DFT results

Sr4Co3O10(010) in P2_1/c (on: anion) was studied in r2SCAN, where its ΔE_H* (anion site) equals -1.89 eV. Within r2SCAN+U, MoSi2O7 in Ima2 is found to have a volume per atom of 15.2 Å³ per atom. Within r2SCAN+rVV10, with faces that a learned potential relaxed and DFT didn't, ordered Mg0.75Hg0.25Te in P-43m is found to have a formation energy of a 5 nm nanoparticle from MLIP-relaxed slabs (no DFT relaxation) of -0.687 eV/atom. Within r2SCAN, ordered Sn0.5Si0.5O2 in Cc is found to have a magnetization M of 0.00 Bohr magnetons per atom. Within r2SCAN, Zr30In5BBi18(0001) in P-31m is found to have a surface formation energy of 1.07 J/m^2. Within r2SCAN, B9C2N9 in Pm is found to have a magnetization M of 0.00 Bohr magnetons per atom. Sn3VMo3SbO16 in P21/m was studied in r2SCAN, where its mean sound velocity (Debye average) equals 2.06 km/s, its maximum sound velocity over all directions equals 3.98 km/s, its minimum acoustic velocity v_min over all propagation directions equals 1.57 km/s, its polycrystalline specific acoustic impedance ρv_L equals 13.2 MRayl and its amorphous limit of the lattice thermal conductivity at 300 K from the Cahill model equals 0.55 W/m-K. Within r2SCAN, TaNb2C2(0001) in R-3m is found to have a surface formation energy of 2.46 J/m^2. Ca4Ir7Ge6 in Im-3m was studied in r2SCAN, where its theoretical band gap Eg equals 0.00 eV. CaAl2Si2-type BaCd2As2 in P-3m1 was studied in an optimally tuned hybrid (PBE-based), where its SR exact-exchange weight from optimal tuning equals 23.6 % and its spatial spread of the Wannier orbital on which the hybrid functional is tuned equals 4.24 Å². Within HSE06, Na2ZnSiO4 in Pc is found to have a theoretical band gap Eg of 5.06 eV. SrThSbS in P4/nmm was studied in r2SCAN+rVV10, where its rigidity modulus equals 38 GPa and its Young's modulus of elasticity equals 96 GPa.